hexagonal TiS [P-6m2] / GGA-PBE (remark: doubtful) / density of electronic states g(E) within roughly 0.2 eV on either side of the Fermi level: 0.201 states/eV per atom
cubic Li2AuIn [F-43m] / LDA / density of electronic states g(E) within roughly 0.2 eV on either side of the Fermi level: 0.303 states/eV per atom / mean Fermi velocity ⟨vF⟩: 10.56 10⁵ m/s